Calculated properties

| Crystal | Symmetry | System | Theory | Remark | Result |
|---|---|---|---|---|---|
| F/a-HfO2 at 6.7 F atoms nm⁻² | - | N atom (bonded to 2 C and Hf, and to Hf of the surface; one of 2 alike) of intact adsorbed Hf(NMe2)4, adsorbed at an areal density of 0.84/nm² | r²SCAN+rVV10 | one small patch, and a learned potential made the glass; the surface is metastable, as it has a lower form | interatomic distance between bonded N and C atoms 1.48 Å; interatomic distance between bonded N and Hf atoms 2.18 Å; interatomic distance of the N-Hf bond (adsorbate to substrate) 2.38 Å; height z (z = 0 at the top heavy atom of the adsorbate-free surface) -0.3 Å |
| dissociation of adsorbed CH3CH2I into C2H5* and I* on Ru(0001) bearing 1.3 2,4-dimethylpentadienyl per nm² | - | 1.59 nm² cell, dmpd: 2,4-dimethylpentadienyl | harmonic transition-state theory on r²SCAN+rVV10//rev-vdW-DF2 | the same calculation in rev-vdW-DF2 missed its lab check on clean surfaces' barriers; further bonds break past the saddle | base-10 logarithm of the forward reaction rate constant in s⁻¹ at 200 °C 11.5; base-10 logarithm of the forward reaction rate constant in s⁻¹ at 300 °C 11.7; base-10 logarithm of the forward reaction rate constant in s⁻¹ at 400 °C 11.9; common logarithm of the rate constant of the back reaction in s⁻¹ per site, at 300 °C and unit coverages -3.3 |
| SiO2 | - | recoiling Si atom, α-quartz structure, bonded to 4 O, 180-atom cell at 0 K, kicked along [-0.41 0.18 0.24 -1], 51° from pointing at a bonded neighbour, on a line that passes 1.2 Å from the O atom 1.1 Å ahead, one trajectory after a recoil of 32.6 eV | r²SCAN molecular dynamics | - | instantaneous KE of the primary recoil (t = 37.91 fs) 2.51 eV; instantaneous KE of the primary recoil (t = 56.02 fs) 0.49 eV; instantaneous KE of the primary recoil (t = 84.11 fs) 0.82 eV; instantaneous KE of the primary recoil (t = 124.62 fs) 0.60 eV; instantaneous KE of the primary recoil (t = 184.76 fs) 0.43 eV; instantaneous KE of the primary recoil (t = 275.79 fs) 0.20 eV |
| thermal ALD of NiSi on Ni/Si-terminated NiSi(010) (axes b < a < c) from Ni(tmeda)Cl2, then SiH4, then H2 | - | doses: 10 Pa for 2 s then 100 Pa for 10 s then 100 Pa for 10 s, with 5 s purges, tmeda: tetramethylethylenediamine | a mean-field microkinetic model on rev-vdW-DF2 (worse than guessing on published processes) | this model missed its lab check; growth from the precursor alone may be false; the model has no sink for the precursor's carbon, so any that stays limits growth; some by-products' volatility is assumed; saturation is unsure, as dense layers rebuild the surface; self-limited growth, off the film's composition; the amount may depend on the film's assumed reach | net Ni deposition per ALD cycle at 400 °C 27 atoms/nm²; net Si deposition per ALD cycle at 400 °C 54 atoms/nm² |
| the transition state in the aqueous cleavage of the Si-O bond of Si(C(CH3)3)(CH3)2-OSiH3 (a cluster model of a silylated oxide or low-k film) by HF with H3O⁺ | - | 3 further explicit waters, etchant at 1 mol/L, its parts already together, direct path with no adduct; at this point: Si-F forms, Si-O breaks and 3 H transfers | B3LYP-D4/C-PCM | - | Si–O distance to the leaving group 1.913 Å; absolute value of the imaginary frequency 252 cm⁻¹; length of the partially formed Si-F bond 2.184 Å; angle between the incoming and leaving groups at the reaction center 173 degrees |
| bixbyite Y2O3 | - | nearest-neighbor O(i)–Al(Y) pair, charge 0, on the Y site with 6 O at 2.25 to 2.33 Å, atom: Al with 5 O at 1.83 to 2.09 Å, part of the defect | HSE06 ΔSCF on r²SCAN geometries | such values missed their lab check, which had only other elements | ΔE_B(Al 2p) relative to Al_Y (q = 0) 0.13 eV |
| 3R-MoS2 | R3m | Rh on Mo's site | DD-RSH-CAM | - | minimum Rh–S interatomic distance in charge state +1 2.31 Å; rhodium displacement from the lattice site in the +1 charge state 0.27 Å; minimum Rh–S interatomic distance in charge state 0 2.26 Å; rhodium displacement from the lattice site in the 0 charge state 0.49 Å; minimum Rh–S interatomic distance in charge state -1 2.26 Å; rhodium displacement from the lattice site in the -1 charge state 0.58 Å |
| clean AlN(10-10) with adsorbed MoF6 | - | undissociated, 1.08 molecules/nm² | r²SCAN+rVV10 | the program warned about an electronic state; the gap nearly closes, so it's sensitive to the cell and method; at best metastable, as a reacted form is lower in r2SCAN+rVV10 | slab deformation energy 0.68 eV; energy cost of distorting the adsorbate from its free geometry to its adsorbed geometry 1.36 eV; interaction energy of adsorbate and substrate frozen in their adsorbed geometries -4.89 eV; nonlocal correlation contribution to the adsorption energy (dispersion) -0.28 eV |
| acid hydrolysis of the Mo–O bond in the MoO3 cluster model MoO2(OH)-OMoO2OH by aqueous H3O⁺ | - | hydrolysis reaction, 3 additional explicit waters, etchant concentration 1 mol/L | ωB97M-V/SMD//B3LYP-D4 | this method missed its lab check; the metal has fewer neighbors than in many solids, so may react far more easily than its film; the metal may hold too few waters; ωB97M-V's barriers on metals are below measured ones; forms with a further bridge, which can be much lower, were left out | gas-phase electronic contribution to ΔG‡ at 25 °C -53.3 kJ mol⁻¹; ΔΔG‡_solv (continuum model, 25 °C) 21.9 kJ mol⁻¹; ZPE contribution to ΔG‡ at 25 °C 14.9 kJ mol⁻¹; thermal correction to ΔH‡ at 25 °C (ZPE not included) -5.1 kJ mol⁻¹ |
| scission of the Si-N bond of Si(NH2)2F-N(SiH3)2 (a Si3N4 model cluster) by H2PO4⁻ in aqueous solution | - | microsolvated by 3 extra waters, 1 mol/L etchant, associative route | r²SCAN-D4/SMD//B3LYP-D4 | this method missed its lab check; the change with temperature is unreliable; probably overstates the barrier, as another protonated group would leave first; ωB97M-V's Si-N barriers are far below those from measured etch rates | log10 of the Eyring rate constant per bond (s⁻¹) at 80 °C and 1 M etchant 6.5; log10 of the Eyring rate constant per bond (s⁻¹) at 160 °C and 1 M etchant 6.0 |
| A-type La2O3 | - | nearest-neighbor H(i)–Si(La) pair, charge +1, spin 1/2, about C1 symmetry, nucleus: La with 7 O at 2.34 to 2.75 Å, 6.74 Å from the atom with the most spin | DD-PBE0 on HSE06 geometries | this charge is never the stable one; probably depends on the cell's size | local spin population from Voronoi analysis 0.005 electrons |
| Mo3Al | Pm-3n | Na on Mo's site, rich limits set by the pure elements or spontaneous vacancies, ignoring other compounds | optB86b-vdW on r²SCAN geometries | not checked against measurements | dissolution energy of Na from bulk Na (Mo-rich) 3.74 eV; dissolution energy of Na from bulk Na (Al-rich) 3.43 eV |
| α-Al2O3 | R-3c, #167 | Pt(Al), μ_tot(q = +1) = 0 μB, μ_tot(q = 0) = 1 μB | HISS | from an extrapolated curve; such barriers missed their lab check, and real ones can be far lower | classical electron capture barrier at charge +1 from the configuration coordinate diagram 1.42 eV |
| hydrogen-passivated germanium (111) surface | - | reaction GeCl4(g) + H* → GeCl3* + HCl(g) (exchange with a surface group; the two bonds swap partners) at a surface Ge atom, 1.25 nm² supercell | ωB97M-V//r²SCAN+rVV10 | not checked against measurements | reaction energy ΔE, separated reactants → separated products -0.45 eV |
| 4H-SiC | P63mc | S on C's site next to a vacancy of C, in its lowest form at each charge | r²SCAN | not checked against measurements | lowest eigenvalue of the elastic dipole tensor in charge state +2, with the Fermi level at the VBM (positive for lattice expansion) 4.3 eV; second-largest principal value of the elastic dipole tensor P_ij at q = +2 with the Fermi level at the valence band edge (positive sign for expansion) 7.5 eV; P_1 in the +2 charge state for E_F = E_v (elastic dipole principal values ordered P_1 ≥ P_2 ≥ P_3, positive for dilatation of the crystal) 23.5 eV |
| outward diffusion of H at the Mo(100) surface | - | the most weakly bound atom of an adsorbed layer of 10.1 H atoms/nm² (8 per cell), with the others left on the surface, from its most stable site 2.15 to 4.3 Å deep to that up to 2.15 Å deep, no tunneling | rev-vdW-DF2 + harmonic transition-state theory | not checked against measurements | log10 k (k in s⁻¹) at 200 °C 11.1; log10 k (k in s⁻¹) at 300 °C 11.5; log10 k (k in s⁻¹) at 400 °C 11.7 |